Calculated properties

r2SCAN predicts that a neutral Al vacancy (site 1 of 8) in TiW2MoAl12 (Pmm2) (32-atom cell) has a mean density of states in a window of roughly ±0.4 eV centred on EF of 0.186 states/eV per atom. BEEF-vdW predicts that a neutral P-on-Rh antisite in MoRhP (Pnma) (24-atom cell) has a mean density of states in a window of roughly ±0.4 eV centred on EF of 0.601 states/eV per atom. HSE06 gives substitutional As on the Ge site in orthorhombic La4GeTe3 (Cmmm) (1 in 4) a mean density of states in a window of roughly ±0.4 eV centred on EF of 0.380 states/eV per atom. HSE06 gives orthorhombic PdPtCuAl (Fmmm) a mean density of states in a window of roughly ±0.4 eV centred on EF of 0.198 states/eV per atom, a G_Hill of 66.52 GPa, a VRH Young's modulus of 178.1 GPa, a highest Γ-point phonon frequency of the simulation cell of 335.5 cm-1, an E_mix (ref. Pt2CuAl and Pd2CuAl, both Pmmm) of -13.09 meV atom⁻¹ and a VRH Poisson's ratio of 0.339.